DFT results

When the gas-phase reaction Sb(NEtMe)3 + NH3 → Sb(NH2)(NEtMe)2 + HNEtMe is calculated with PBE0-D3(BJ) (remark: not checked against measurements; the barrier from the reactants' complex may be much higher), the activation enthalpy at 298 K (one step, from separated reactants) is 65.4 kJ/mol and the activation entropy at 298 K and 1 bar (one step, from separated reactants) is -165 J/(mol K). We ran CCSD(T)//PBE0-D3(BJ) on the gas-phase reaction Hf(MeCp)(NMe2)3 → Hf(MeCp)H(NMe2)2 + MeN=CH2 (remark: not checked against measurements) and found that its activation enthalpy at 298 K (one step) is 190.4 kJ/mol. We ran CCSD(T)//PBE0-D3(BJ) on the gas-phase reaction AlCl2(OEt) → AlHCl2 + MeCHO (remark: not checked against measurements; the saddle lies below the separated products) and found that its activation enthalpy at 298 K (one step) is 150.6 kJ/mol. When the gas-phase reaction Hf(CH3O)(MeCp)2(CH3) + C6H5OH → Hf(OC6H5)(MeCp)2(CH3) + CH3OH (second reactant: a molecular model of a phenolic hydroxyl; surface modeled: an oxidised carbon mask, or a resist) is calculated with r2SCAN-D4//ωB97X-D3(BJ) (remark: not checked against measurements), the activation enthalpy at 298 K (from separated reactants, singlet path) is -9.7 kJ/mol. We ran CCSD(T)//PBE0-D3(BJ) on the gas-phase reaction Hf(NMe2)3(OEt) → HfH(NMe2)3 + MeCHO (remark: not checked against measurements; the saddle lies below the separated products; a lower saddle may have been missed) and found that its activation enthalpy at 298 K (one step) is 213.5 kJ/mol. When the gas-phase reaction AlCl2(OiPr) → AlCl2(OH) + propene is calculated with CCSD(T)//PBE0-D3(BJ) (remark: not checked against measurements), the activation enthalpy at 298 K (one step) is 253.0 kJ/mol. When the formation of atomic Cu and SiH$_{3}$I from CuI and SiH$_{3}$ by gas-phase abstraction is calculated with ωB97M-V//ωB97X-D3(BJ) (remark: this method missed its lab check on activation energies; the saddle lies below the separated products), the activation enthalpy at 298 K (from separated reactants, doublet path) is -41.7 kJ/mol. When the gas-phase reaction PdCp2 + H2O → PdCp(OH) + CpH is calculated with ωB97M-V//PBE0-D3(BJ) (remark: not checked against measurements; the saddle lies below the separated products; a ground state's spin is unsure; the barrier from the reactants' complex may be much higher), the activation enthalpy at 298 K (one step, from separated reactants) is 121.9 kJ/mol, the Gibbs energy of activation at 298 K and 1 bar (one step, from separated reactants) is 162 kJ/mol, the Gibbs energy of activation at 500 K and 1 bar (one step, from separated reactants) is 190 kJ/mol and the Gibbs energy of activation at 700 K and 1 bar (one step, from separated reactants) is 219 kJ/mol. We ran PBE0-D3(BJ)//ωB97X-D3(BJ) on the gas-phase protolysis TiI4 + HCOOH → Ti(HCOO)I3 + HI (remark: the same calculation in ωB97M-V missed its lab check on activation energies; the saddle lies below the separated products) and found that its activation enthalpy at 298 K (from separated reactants, singlet path) is 21.6 kJ/mol. We ran PBE0-D3(BJ) on the gas-phase reaction HfCl3(StBu) → HfCl3(SH) + Me2C=CH2 (remark: not checked against measurements) and found that its activation enthalpy at 298 K (one step) is 158.0 kJ/mol and its activation entropy at 298 K and 1 bar (one step) is 20 J/(mol K). When the gas-phase protolysis Ir(acac)3 + HCl → Ir(acac)2Cl + Hacac (Hacac: acetylacetone (enol), acac: acetylacetonate) is calculated with r2SCAN-D4//ωB97X-D3(BJ) (remark: the same calculation in ωB97M-V missed its lab check on activation energies; the saddle lies below the separated products), the activation enthalpy at 298 K (from separated reactants, singlet path) is 104.4 kJ/mol. When the gas-phase silylation SiH3N(CH3)2 + SiHCl3 → CH3N(CH3)SiH2SiCl3 + H2 is calculated with ωB97M-V//ωB97X-D3(BJ) (remark: not checked against measurements), the activation enthalpy at 298 K (from separated reactants, singlet path) is 216.2 kJ/mol. When the gas-phase reaction RuCpEt(CO)2 + H2O → RuCp(OH)(CO)2 + C2H6 is calculated with PBE0-D3(BJ) (remark: not checked against measurements; the barrier from the reactants' complex may be much higher), the activation enthalpy at 298 K (one step, from separated reactants) is 205.1 kJ/mol and the activation entropy at 298 K and 1 bar (one step, from separated reactants) is -148 J/(mol K). When the gas-phase reaction Si(CH3)3(OC(CH3)(CHC(CH3)(O))) → Si(CH2)(CH3)(OC(CH3)(CHC(CH3)(O))) + CH4 is calculated with ωB97M(2)//PBE0-D3(BJ) (remark: the same calculation in ωB97M-V missed its lab check on main-group barriers), the activation enthalpy at 298 K (one step) is 311.3 kJ/mol. When the gas-phase reaction Hf(OtBu)4 + H2O → Hf(OH)(OtBu)3 + tBuOH is calculated with ωB97M-V//PBE0-D3(BJ) (remark: not checked against measurements; the saddle lies below the separated products; the reactants first form a complex; the barrier from the reactants' complex may be much higher), the activation enthalpy at 298 K (one step, from separated reactants) is -16.2 kJ/mol, the Gibbs energy of activation at 298 K and 1 bar (one step, from separated reactants) is 46 kJ/mol, the Gibbs energy of activation at 500 K and 1 bar (one step, from separated reactants) is 88 kJ/mol and the Gibbs energy of activation at 700 K and 1 bar (one step, from separated reactants) is 129 kJ/mol. When TiBr$_{4}$ + SiH$_{2}$Cl$_{2}$ → Ti(SiHCl$_{2}$)Br$_{3}$ + HBr (silylation, gas phase) is calculated with CCSD(T)//ωB97X-D3(BJ) (remark: not checked against measurements; its basis overbinds saddles with such heavy atoms, so the barrier is probably too low), the activation enthalpy at 298 K (from separated reactants, singlet path) is 197.7 kJ/mol. When the gas-phase addition RuO4 + H2 → RuO2(OH)2 is calculated with CCSD(T)//ωB97X-D3(BJ) (remark: not checked against measurements; its basis overbinds saddles with such heavy atoms, so the barrier is probably too low), the activation enthalpy at 298 K (from separated reactants, singlet path) is 60.1 kJ/mol. We ran CCSD(T)//PBE0-D3(BJ) on the gas-phase reaction TaF4(NiPr2) → TaHF4 + iPrN=CMe2 (remark: not checked against measurements; the saddle lies below the separated products) and found that its activation enthalpy at 298 K (one step) is 171.7 kJ/mol. We ran ωB97M-V//ωB97X-D3(BJ) on the ligand redistribution SiH$_{2}$I$_{2}$(g) + AlH$_{3}$(g) → SiH$_{3}$I(g) + AlH$_{2}$I(g) (remark: not checked against measurements) and found that its activation enthalpy at 298 K (from separated reactants, singlet path) is 2.8 kJ/mol. When the gas-phase reaction Al(MeCp)I2 → AlHI2 + cyclo[C(CH2)CHCHCHCH] is calculated with r2SCAN-D4//PBE0-D3(BJ) (remark: the same calculation in ωB97M-V missed its lab check on main-group barriers; the saddle lies below the separated products; a bond opens before this saddle, over an unknown barrier), the activation enthalpy at 298 K (one step) is 187.6 kJ/mol. When MoO$_{2}$Cl$_{2}$ + Si$_{2}$Cl$_{6}$ → MoO$_{2}$(SiCl$_{3}$)Cl + SiCl$_{4}$ (silylation, gas phase) is calculated with ωB97M-V//ωB97X-D3(BJ) (remark: not checked against measurements), the activation enthalpy at 298 K (from separated reactants, singlet path) is 223.3 kJ/mol. We ran PBE0-D3(BJ) on the gas-phase reaction Al(N(CH3)2)2(iPr-amd) → Al(CH3CH(CH2)NC(CH3)NCH(CH3)CH3)(N(CH3)2) + HN(CH3)2 (iPr-amd: N,N'-diisopropylacetamidinate) (remark: the same calculation in ωB97M-V missed its lab check on main-group barriers; the saddle lies below the separated products) and found that its activation enthalpy at 298 K (one step) is 203.5 kJ/mol and its activation entropy at 298 K and 1 bar (one step) is -18 J/(mol K). We ran ωB97M-V//PBE0-D3(BJ) on the gas-phase reaction Sc(Me-amd)3 → Sc(Me-amd)2(CH3) + CH3NCNCH3 (Me-amd: N,N'-dimethylacetamidinate) (remark: this method missed its lab check on main-group barriers; the saddle lies below the separated products; a bond opens before this saddle, over an unknown barrier) and found that its activation enthalpy at 298 K (one step) is 249.2 kJ/mol. We ran r2SCAN-D4//ωB97X-D3(BJ) on the Si(CH$_{3}$)$_{3}$ + HCl abstraction channel of the gas-phase H + SiCl(CH$_{3}$)$_{3}$ reaction (remark: the same calculation in ωB97M-V missed its lab check on activation energies) and found that its activation enthalpy at 298 K (from separated reactants, doublet path) is 56.6 kJ/mol. We ran ωB97M-V//PBE0-D3(BJ) on the gas-phase reaction BiH2(nPr) → BiH + C3H8 (remark: not checked against measurements; the products need a change of spin) and found that its activation enthalpy at 298 K (one step) is 147.8 kJ/mol, its Gibbs energy of activation at 298 K and 1 bar (one step) is 146 kJ/mol, its Gibbs energy of activation at 500 K and 1 bar (one step) is 146 kJ/mol and its Gibbs energy of activation at 700 K and 1 bar (one step) is 145 kJ/mol. When the gas-phase reaction Al(iPr-amd)I2 → Al(CH3)I2 + CH3CH(CH3)NC(CH3)NCHCH3 (iPr-amd: N,N'-diisopropylacetamidinate) is calculated with CCSD(T)//PBE0-D3(BJ) (remark: the same calculation in ωB97M-V missed its lab check on main-group barriers; the saddle lies below the separated products; a bond opens before this saddle, over an unknown barrier), the activation enthalpy at 298 K (one step) is 266.5 kJ/mol. When the gas-phase reaction Zr(NHMe)4 → ZrH(NHMe)3 + HN=CH2 is calculated with ωB97M-V (remark: not checked against measurements; the saddle lies below the separated products), the activation enthalpy at 298 K (one step) is 165.5 kJ/mol, the Gibbs energy of activation at 298 K and 1 bar (one step) is 173 kJ/mol, the Gibbs energy of activation at 500 K and 1 bar (one step) is 177 kJ/mol, the Gibbs energy of activation at 700 K and 1 bar (one step) is 180 kJ/mol and the activation entropy at 298 K and 1 bar (one step) is -25 J/(mol K). When the ligand redistribution MoO$_{2}$Br$_{2}$(g) + Zn(C$_{2}$H$_{5}$)$_{2}$(g) → MoO$_{2}$(C$_{2}$H$_{5}$)Br(g) + Zn(C$_{2}$H$_{5}$)Br(g) is calculated with ωB97M-V//ωB97X-D3(BJ) (remark: not checked against measurements), the activation enthalpy at 298 K (from separated reactants, singlet path) is 3.9 kJ/mol. When the gas-phase oxidative addition Ru(CH3)Cp(CO) + NH3 → RuH(CH3)(NH2)Cp(CO) is calculated with r2SCAN-D4//ωB97X-D3(BJ) (remark: the same calculation in ωB97M-V missed its lab check on activation energies), the activation enthalpy at 298 K (from separated reactants, singlet path) is 17.9 kJ/mol. When the gas-phase reaction La(OMe)3 + NH3 → La(NH2)(OMe)2 + MeOH is calculated with r2SCAN-D4//ωB97M-V (remark: not checked against measurements; the saddle lies below the separated products; the reactants first form a complex; the barrier from the reactants' complex may be much higher), the activation enthalpy at 298 K (one step, from separated reactants) is -8.6 kJ/mol. We ran CCSD(T)//PBE0-D3(BJ) on the gas-phase reaction SiH(NMe2)3 → Si(NMe2)2 + HNMe2 (remark: not checked against measurements) and found that its activation enthalpy at 298 K (one step) is 296.1 kJ/mol. We ran PW6B95-D3(BJ)//ωB97X-D3(BJ) on the gas-phase reaction HfCpCl3 + Si(NH2)(OSiH3)3 → Hf(NH2)Cl3 + Si(OSiH3)3(cyclo[CHCHCHCHCH]) (second reactant: a molecular model of an amino group on oxide; surface modeled: silicon oxynitride) (remark: not checked against measurements; the saddle lies below the separated products; another of the model's groups binds in the highest saddle, which may lie too low) and found that its activation enthalpy at 298 K (from separated reactants, singlet path) is 90.3 kJ/mol.